First-principles data

ordered Cd₀.₃₇₅Zn₀.₆₂₅Te in R3m, rhombohedral, neutral v_Te (site 1 of 8), relative to the pure elements, supercell of 48 atoms; PBEsol; formation energy: 2.99 eV
Nb₃Mo₃Al₂C₄ in P3m1, trigonal, neutral v_Mo (site 1 of 3), relative to the pure elements, supercell of 48 atoms; r2SCAN-L (remark: doubtful: it includes the strain energy of another functional's geometry); formation energy: 0.80 eV
TaW2Mo in Imm2, neutral Mo vacancy, 36-atom cell, from the pure elements; PET-OMAD-S (machine-learned potential); formation energy: 3.84 eV
Ba2AuIn3Al4 in P-4m2, neutral In-on-Al antisite (site 2 of 3), 30-atom cell, from the pure elements; r2SCAN+D4; formation energy: -0.30 eV
Ba₄PtO₆ in R-3c, rhombohedral, neutral v_O, relative to the pure elements, supercell of 44 atoms; MACE-MPA-0 (machine-learned potential); formation energy: 3.03 eV
Ga₆PAs₄Sb in Pmm2, orthorhombic, neutral v_Ga (site 4 of 6), relative to the pure elements, supercell of 24 atoms; LDA (remark: doubtful: it includes the strain energy of another functional's geometry); formation energy: 3.17 eV
ordered Ga₀.₅Al₀.₅As in P1, triclinic, neutral v_Al (site 2 of 3), relative to the pure elements, supercell of 24 atoms; vdW-DF-cx (remark: doubtful: it includes the strain energy of another functional's geometry); formation energy: 3.44 eV
InGaSSe in Pmn2₁, orthorhombic, neutral v_S, relative to the pure elements, supercell of 32 atoms; r²SCAN (remark: doubtful: it includes the strain energy of another functional's geometry); formation energy: 2.48 eV
Ca₂MgAu in P4/mmm, tetragonal, neutral v_Mg, relative to the pure elements, supercell of 32 atoms; HSE06 (remark: doubtful: it includes the strain energy of another functional's geometry); formation energy: 0.56 eV
Cd₄SSeTe₂ in Pmm2, orthorhombic, neutral v_S, relative to the pure elements, supercell of 32 atoms; PBEsol; formation energy: 2.56 eV
Hf₃Zr₄VN₈ in R-3m, rhombohedral, neutral Va_N (next to 3 Hf and 3 Zr), relative to the pure elements, supercell of 32 atoms; r²SCAN; formation energy: 3.57 eV
Y₃PtAu₂In₃ in P31m, trigonal, neutral Hᵢ, relative to the pure elements, supercell of 27 atoms; SevenNet-0 (machine-learned potential); formation energy: -0.21 eV